Simulation summary

KSbB2O6 (space group No. 9) by r²SCAN -> F_vib including zero-point energy at 50 K 98 meV atom⁻¹, F_vib including zero-point energy at 100 K 96 meV atom⁻¹, F_vib including zero-point energy at 200 K 88 meV atom⁻¹, F_vib including zero-point energy at 298 K 73 meV atom⁻¹, F_vib including zero-point energy at 600 K -2 meV atom⁻¹, F_vib including zero-point energy at 1000 K -151 meV atom⁻¹
β-hafnium molybdate by r²SCAN -> a-axis CTE at 300 K -3.4 ×10⁻⁶ K⁻¹, α_b (300 K) 16.1 ×10⁻⁶ K⁻¹, α_c(300 K) 9.7 ×10⁻⁶ K⁻¹; vs measured: HfMo2O8 (trigonal, P-31c): linear thermal expansion coefficient = 53.1 10⁻⁶/K (along c, 298 to 973 K)
langasite-type STGS, conduction-band electrons by r2SCAN+SOC -> thermopower at 300 K for a doping level of 1e+18 cm⁻³ -458 μV/K, thermopower at 300 K for a doping level of 1e+19 cm⁻³ -264 μV/K, thermopower at 300 K for a doping level of 1e+20 cm⁻³ -107 μV/K, thermopower at 300 K for a doping level of 1e+21 cm⁻³ -42 μV/K
chalcopyrite BeSiP2, free holes by HSE06+SOC -> thermopower at 600 K for a doping level of 1e+18 cm⁻³ 638 μV/K, thermopower at 600 K for a doping level of 1e+19 cm⁻³ 441 μV/K, thermopower at 600 K for a doping level of 1e+20 cm⁻³ 249 μV/K, thermopower at 600 K for a doping level of 1e+21 cm⁻³ 88 μV/K